At the r²SCAN level, In_i in ZnGaInO4 (P2/m) (Ga/Zn row ordering, q = +3, In site with 6 In–O bonds of 2.17–2.23 Å) shows an average partial charge from Bader analysis of 2 oxygen atoms 4.7 Å away from the defect center of -1.29 e, an average partial charge from Bader analysis of 2 oxygen atoms 4.8 Å away from the defect center of -1.29 e and an average partial charge from Bader analysis of 2 oxygen atoms 5.6 Å away from the defect center of -1.30 e. At the r²SCAN on r²SCAN+rVV10 geometries level, an O atom (in C3H2CoNO4; bonded to C; one of 3 alike) of reacted Co(CO)3(NO) (turned into C3HCoNO4 (with H from the slab, on H and Ru)) on Ru(0001) surface with a monolayer of hydrogen adsorbed at fcc hollow sites (θ = 0.99 nm⁻²) (remark: other products may be lower; a charge-transfer final state, so the main line may lie higher) shows an O Bader charge (core-hole state, incl. hole charge) of -0.72 e and an adsorbate Bader electron gain in the core-hole state (overstates charge transfer) of 0.80. According to r²SCAN, Ru_i in monoclinic HfO2 (net charge 0 e) has an average partial charge from Bader analysis of 4 oxygen atoms 2.1 Å away from the defect center of -1.27 e, an average partial charge from Bader analysis of 2 hafnium atoms 2.5 Å away from the defect center of 2.51 e, a Bader charge on a single O atom at 2.7 Å from the defect centre of -1.34 e, a Bader charge on a single Hf atom at 2.8 Å from the defect centre of 2.60 e, a Bader charge on a single O atom at 2.9 Å from the defect centre of -1.35 e and a Bader charge on a single Hf atom at 2.9 Å from the defect centre of 2.62 e. At the r²SCAN on r²SCAN+rVV10 geometries level, a surface O atom (bonded to 3 Zn, and to Zn of the adsorbate; level with the adsorbate-free surface's top heavy atom) beside the adsorbed product of the step O-ZnEt* + O3 → O-Zn(CH2CH2-OOOH)* (earlier: ZnEt2 binds at O-H and loses Et as C2H6) on hydroxylated wurtzite ZnO(0001) surface with 5.6 OH per nm² in bridge sites (θ = 0.92 nm⁻²) (remark: the slab has an unscreened polarization field; the product may have lower forms) shows a Q_Bader of O (ground state) of -1.25 e and an O Bader charge (core-hole state, incl. hole charge) of -0.80 e. According to r²SCAN, N_O-Ga_Hf in ordered Hf0.5Zr0.5O2 (Pc) (polar orthorhombic phase, alternating Hf/Zr (001) layers, charge state -2, O site coordinated by 2 Hf (2.12–2.24 Å) and 2 Zr (2.15–2.26 Å)) has a Bader charge on a single O atom at 2.2 Å from the defect centre of -1.32 e, a Bader charge on a single O atom at 2.3 Å from the defect centre of -1.32 e, a Bader charge on a single O atom at 2.4 Å from the defect centre of -1.32 e, a Bader charge on a single O atom at 2.5 Å from the defect centre of -1.29 e, a Bader charge on a single Zr atom at 2.6 Å from the defect centre of 2.61 e and a Bader charge on a single O atom at 2.8 Å from the defect centre of -1.33 e. According to r²SCAN on r²SCAN+rVV10 geometries, a surface O atom (bonded to H and 2 Al, and to Al of the adsorbate; 0.1 Å above the adsorbate-free surface's top heavy atom; one of 2 alike) beside the adsorbed product of the step O-H* + AlCl3 → O-AlCl2* + HCl on hydroxyl-covered (0001) face of alpha-Al2O3 bearing 15.3 bridged OH groups per square nanometre (θ = 0.73 nm⁻²) (remark: the product may have lower forms) has a Q_Bader of O (ground state) of -1.54 e, an O Bader charge (core-hole state, incl. hole charge) of -0.95 e and a spread of the O 1s initial-state shifts across like atoms (highest minus lowest) of 0.05 eV. According to r²SCAN, N_i in monoclinic ZrO2 (net charge +3 e) has a Bader charge on a single O atom at 2.9 Å from the defect centre of -1.35 e, an average partial charge from Bader analysis of 2 zirconium atoms 3.0 Å away from the defect center of 2.64 e, an average partial charge from Bader analysis of 2 oxygen atoms 3.1 Å away from the defect center of -1.33 e, a Bader charge on a single O atom at 3.2 Å from the defect centre of -1.35 e, a Bader charge on a single Zr atom at 3.3 Å from the defect centre of 2.66 e and a Bader charge on a single O atom at 3.3 Å from the defect centre of -1.35 e. At the r²SCAN on r²SCAN+rVV10 geometries level, a surface O atom (bonded to 6 La; 2.0 Å below the adsorbate-free surface's top heavy atom) beside the adsorbed product of the step MoO2Cl2 → MoO2Cl* + Cl* on clean hexagonal La2O3(0001) (θ = 0.83 nm⁻²) (remark: the product may have lower forms; a little less sure, as it converged slowly) shows an O Bader charge (core-hole state, incl. hole charge) of -0.87 e. According to r²SCAN, an extra O atom in amorphous Ti37Al27C36 (in one cell, at the highest saddle of the easiest endless path, with nearby atoms Al 1.80, Al 1.87, Ti 1.96, Ti 2.46 Å away) (remark: a learned potential made the glass) has a Bader charge on O of -1.65 e, an approximate partial molar volume of oxygen (per atom) of 3.7 Å3 and a largest shift in a host atom's position (one aluminum atom) of 0.33 Å. According to r²SCAN on r²SCAN+rVV10 geometries, a surface O atom (bonded to H and Si, and to Ga of the adsorbate; donating an H bond to O; 0.1 Å below the adsorbate-free surface's top heavy atom) beside intact adsorbed GaCl3 on silanol-terminated SiO2 (α-cristobalite, (101) face) with 4.9 single ≡Si–OH sites per nm² (θ = 0.61 nm⁻²) has a Q_Bader of O (ground state) of -1.47 e and an O Bader charge (core-hole state, incl. hole charge) of -0.91 e. According to r²SCAN on r²SCAN+rVV10 geometries, an O atom (in OH; bonded to H, and to Si of the surface) of reacted acetic acid (split into C2H3O (on Co and Si) and OH (on Si)) on pristine CoSi2(111) terminated by a complete Si–Co–Si triple layer (θ = 0.91 nm⁻²) (remark: other products may be lower) has a Q_Bader of O (ground state) of -1.43 e, an O Bader charge (core-hole state, incl. hole charge) of -0.90 e and an adsorbate Bader electron gain in the core-hole state (overstates charge transfer) of 0.39. According to r²SCAN on r²SCAN+rVV10 geometries, an O atom (bonded to C and Hf, and to Mo of the surface; one of 3 alike) of intact adsorbed Hf(OMe)4 on clean Mo(110) (θ = 0.89 nm⁻²) has a Q_Bader of O (ground state) of -1.22 e, an O Bader charge (core-hole state, incl. hole charge) of -0.76 e, an adsorbate Bader electron gain in the core-hole state (overstates charge transfer) of 0.57 and a spread of the O 1s initial-state shifts across like atoms (highest minus lowest) of 0.17 eV. At the r²SCAN level, N_O in tetragonal SnO (charge -1, atom: O with 4 Sn at 2.17 to 2.28 Å and 1 N at 2.77 Å, 2.8 Å from the defect) shows a QTAIM atomic charge of O in the ground state of -1.32 e and a Δq_Bader(O) relative to the pristine bulk of 0.00 e. According to r²SCAN, an O atom (bonded to 1 Ti at 1.83 Å and 1 Ta at 1.86 Å with an angle of 121°; 1.8 Å into the amorphous Ta2O5 from the electrode's outer plane) in a stack of TiN(001)/a-Ta2O5/TiN(001) stack with 5.2 extra O atoms per nm² (remark: one small model of the interface) has a topological (Bader) charge of O in the ground state of -1.09 e and an electron gain Δn at the core-hole site (bands within ~1 eV of E_F) of -0.01. According to r²SCAN on r²SCAN+rVV10 geometries, an O atom (in C6H5CoO; bonded to C, and to W of the surface) of the adsorbed product of the step CoCp(CO)2 → Co(C5H5)(CO)* + CO* on clean W(110) (θ = 0.88 nm⁻²) (remark: the product may have lower forms) has a Q_Bader of O (ground state) of -1.12 e, an O Bader charge (core-hole state, incl. hole charge) of -0.74 e and an adsorbate Bader electron gain in the core-hole state (overstates charge transfer) of 0.86. At the r²SCAN level, F_i-Ga_In in cubic In2O3 (defect charge -1, at the In position coordinated by 6 oxygen atoms at 2.18 Å) shows a Bader charge on a single O atom at 4.5 Å from the defect centre of -1.28 e and an average partial charge from Bader analysis of 2 indium atoms 5.6 Å away from the defect center of 1.94 e. According to r²SCAN on r²SCAN+rVV10 geometries, an O atom (bonded to C, and to Al and Ru of the surface) of intact adsorbed hexafluoroacetylacetone (enol) on bare RuAl(110) surface (θ = 1.00 nm⁻²) has a Q_Bader of O (ground state) of -1.27 e, an O Bader charge (core-hole state, incl. hole charge) of -0.81 e and an adsorbate Bader electron gain in the core-hole state (overstates charge transfer) of 0.63. At the r²SCAN on r²SCAN+rVV10 geometries level, an O atom (in C2F3O2; bonded to C) of reacted CF3COOH (split into C2F3O2 (on Si) and H (on N)) on NH2/NH-terminated a-Si3N4 (4.3 NH2 nm⁻², 4.3 NH nm⁻²) (θ = 0.86 nm⁻²) (remark: one small patch, and a learned potential made the glass; the surface is metastable, as it has a lower form; other products may be lower) shows a Q_Bader of O (ground state) of -1.17 e. According to r²SCAN on r²SCAN+rVV10 geometries, an O atom (bonded to C and Si; one of 2 alike) of intact adsorbed Si(OEt)4 on clean Ir(111) (θ = 0.98 nm⁻²) has a Q_Bader of O (ground state) of -1.39 e, an O Bader charge (core-hole state, incl. hole charge) of -0.79 e, an adsorbate Bader electron gain in the core-hole state (overstates charge transfer) of 0.36 and a spread of the O 1s initial-state shifts across like atoms (highest minus lowest) of 0.13 eV. At the r²SCAN level, the V_Ti–O complex in TiB2 (P6/mmm) (O adjacent to 2 B) shows a Bader charge on O of -1.60 e and an O Bader volume of 9.9 Å3. According to r²SCAN (VASP), O_Si at the (111) intrinsic stacking fault in Si (Fd-3m) (net charge 0 e) has a Bader charge of O at the site nearest the fault plane of -1.7 e, a d_min(O–Si) at the site closest to the fault plane of 1.693 Å, a distance of the O atom from its nominal position when occupying the site nearest the fault plane of 0.98 Å, an oxygen Bader net charge away from the fault (bulk-like site) of -1.7 e, a minimum O–Si distance far from the fault plane of 1.689 Å and a distance of the O atom from its ideal site in the bulk-like region far from the fault of 1.05 Å. According to r²SCAN, an O atom (bonded to 3 Hf at 2.00 to 2.13 Å; 2.4 Å from the defect's centre; 4.1 Å into the amorphous HfO2 from the electrode's outer plane) at interstitial O (2.2 Å into the amorphous HfO2 from the electrode's outer plane) in a stack of TaN(001)/a-HfO2/TaN(001) stack with 4.8 extra O atoms per nm² (remark: one small model of the interface; the stack has a lower, rebuilt form) has a topological (Bader) charge of O in the ground state of -1.31 e and an electron gain Δn at the core-hole site (bands within ~1 eV of E_F) of 0.00. According to r²SCAN, Y_Sn in cassiterite (SnO2) (net charge -1 e) has an average partial charge from Bader analysis of 6 oxygen atoms 2.2 Å away from the defect center of -1.32 e, an average partial charge from Bader analysis of 2 tin atoms 3.2 Å away from the defect center of 2.58 e, an average partial charge from Bader analysis of 4 oxygen atoms 3.6 Å away from the defect center of -1.30 e and an average partial charge from Bader analysis of 3 tin atoms 3.7 Å away from the defect center of 2.57 e. At the r²SCAN level, an O atom (bonded to 3 Hf at 2.02 to 2.16 Å; 2.7 Å from the defect's centre; 4.4 Å into the monoclinic HfO2(010) from the electrode's outer plane) at C on O's site (2.2 Å into the monoclinic HfO2(010) from the electrode's outer plane) in a stack of m-HfO2(010) with TiN(001) top and bottom electrodes and 3.7 additional O atoms per nm² (remark: one small model of the interface) shows a topological (Bader) charge of O in the ground state of -1.30 e and an electron gain Δn at the core-hole site (bands within ~1 eV of E_F) of 0.00. According to r²SCAN on r²SCAN+rVV10 geometries, an O atom (bonded to C; one of 4 alike) of gaseous tetracarbonylnickel (Ni(CO)4) (molecule in isolation) has a Q_Bader of O (ground state) of -1.14 e and an O Bader charge (core-hole state, incl. hole charge) of -0.66 e. According to r²SCAN on r²SCAN+rVV10 geometries, a surface O atom (bonded to H and Ga; level with the surface's top heavy atom; one of 6 alike) of GaAs(110) with one OH on each surface Ga atom and one H on each surface As atom (remark: the surface is metastable, as it has a lower form) has a Q_Bader of O (ground state) of -1.28 e and an O Bader charge (core-hole state, incl. hole charge) of -0.77 e. According to r²SCAN, an O atom (bonded to 2 Si at 1.62 to 1.67 Å with an angle of 127°; 2.6 Å from the defect's centre; 4.1 Å into the amorphous SiO2 from the electrode's outer plane) at an O vacancy (3.8 Å into the amorphous SiO2 from the electrode's outer plane) in a stack of Ru(0001)/a-SiO2/Ru(0001) (+1.1 O/nm²) (remark: one small model of the interface) has a topological (Bader) charge of O in the ground state of -1.68 e and an electron gain Δn at the core-hole site (bands within ~1 eV of E_F) of 0.00. According to r²SCAN on r²SCAN+rVV10 geometries, a surface O atom (bonded to 3 Ti; level with the adsorbate-free surface's top heavy atom) beside reacted O2 (turned into HO2 (with H from the slab, on Ti)) on TiN(111) slab capped by a complete O plane in place of the next N plane, with one O–H bond per three capping O atoms (θ = 1.08 nm⁻²) (remark: an idealized termination; other products may be lower) has a Q_Bader of O (ground state) of -1.23 e and an O Bader charge (core-hole state, incl. hole charge) of -0.79 e. According to r²SCAN, an added O atom (bonded to 6 W at 1.96 to 2.52 Å; 3.0 Å into the electrode from the electrode's outer plane that the polarization points towards) at interstitial O (3.0 Å into the electrode from the electrode's outer plane that the polarization points towards) in a stack of orthorhombic Hf0.5Zr0.5O2 sandwiched between W(001) electrodes with 6.0 additional O atoms/nm² (remark: one small model of the interface; the stack has a lower, rebuilt form) has a topological (Bader) charge of O in the ground state of -1.31 e. At the r²SCAN level, an O atom (bonded to 3 Al at 1.76 to 1.82 Å; 4.9 Å into the amorphous Al2O3 from the electrode's outer plane) in a stack of amorphous Al2O3 between Mo(110) electrodes (remark: one small model of the interface; the stack has a lower, rebuilt form) shows a topological (Bader) charge of O in the ground state of -1.73 e and an electron gain Δn at the core-hole site (bands within ~1 eV of E_F) of 0.00. According to r²SCAN, Vac_O-N_O in cubic Sc2O3 (Ia-3) (net charge +1 e) has a Bader charge on a single O atom at 4.7 Å from the defect centre of -1.35 e, a Bader charge on a single O atom at 4.8 Å from the defect centre of -1.36 e and a Bader charge on a single O atom at 5.4 Å from the defect centre of -1.36 e. At the r²SCAN on r²SCAN+rVV10 geometries level, an O atom (in ClMoO2; bonded to Mo, and to Al of the surface) of reacted MoO2Cl2 (split into ClMoO2 (on Al and N) and Cl (on Al)) on bare AlN(10-10) (coverage 1.08 per nm²) (remark: other products may be lower) shows a Q_Bader of O (ground state) of -1.22 e, an O Bader charge (core-hole state, incl. hole charge) of -0.77 e and an adsorbate Bader electron gain in the core-hole state (overstates charge transfer) of 0.41.